First-principles data

Calculations on Ba3Ag4Sn4 (space group Immm) with DFT (r2SCAN) yield a net spin moment of 0.00 μB per atom.
With hybrid DFT (HSE06), we obtain for FeTlF6 (space group R-3) a net spin moment of 0.00 μB per atom.
Calculations on Sn2ZnY (space group P4/nmm) with DFT (r2SCAN) yield a net spin moment of 0.00 μB per atom.
With DFT (r2SCAN), we obtain for Sn2GaNi3 (space group P6/mmm) a net spin moment of 0.00 μB per atom.
With r2SCAN+rVV10, we obtain for ScYO2 (space group R-3m) a net spin moment of 0.00 μB per atom.
With DFT (r2SCAN), we obtain for TiLa2N3 (space group Immm) a net spin moment of 0.00 μB per atom.
Calculations on BaZnBO3F (space group P-6) with hybrid DFT (HSE06) yield a net spin moment of 0.00 μB per atom.
Calculations on Pb2Zr6O (space group P4/mnc) with DFT (r2SCAN) yield a net spin moment of 0.00 μB per atom.
With r2SCAN+rVV10, we obtain for RhLaI (space group P-3m1) a net spin moment of 0.00 μB per atom.
Calculations on Ni7Na2O14 (space group P-1) with r2SCAN+U (remark: the magnetic order is undecided) yield a net spin moment of 0.00 μB per atom.
With r2SCAN+U, we obtain for SnNi2O4 (space group Fd-3m) a net spin moment of 0.00 μB per atom.
Calculations on CrHf48Mg15N16 (space group Fmm2) with DFT (r2SCAN) (remark: the magnetic order is undecided) yield a net spin moment of 0.00 μB per atom.
With DFT (r2SCAN), we obtain for In3Pt2Y3 (space group P-62m) a net spin moment of 0.00 μB per atom.
Calculations on Co6Sr7O19 (space group P2/c) with DFT (r2SCAN) (remark: the magnetic order is undecided) yield a net spin moment of 0.19 μB per atom.
With DFT (r2SCAN), we obtain for NaTlBaO3 (space group Cc) a net spin moment of 0.00 μB per atom.
With DFT (r2SCAN), we obtain for BeAg2SiTe4 (space group I-42m) a net spin moment of 0.00 μB per atom.
With DFT (r2SCAN), we obtain for DyRhBi (space group P-62m) (remark: 4f moments left out) a net spin moment of 0.00 μB per atom.
Calculations on NiAs-type CoSb (space group P63/mmc) with r2SCAN+rVV10 yield a net spin moment of 0.00 μB per atom.
Calculations on CdPb2O2I2 (space group C2/m) with r2SCAN+rVV10 yield a net spin moment of 0.00 μB per atom.
With DFT (r2SCAN), we obtain for fluorite-type SrCl2 (space group Fm-3m) a net spin moment of 0.00 μB per atom.
With DFT (r2SCAN), we obtain for GaInCdTe4 (space group I-4) a net spin moment of 0.00 μB per atom.
Calculations on tetra-auricupride (AuCu) with DFT (r2SCAN) yield a net spin moment of 0.00 μB per atom.
Calculations on AlGaMn4 (space group P-1) with DFT (r2SCAN) yield a net spin moment of 0.00 μB per atom.
Calculations on MgAg2Zn (space group Fm-3m) with DFT (r2SCAN) yield a net spin moment of 0.00 μB per atom.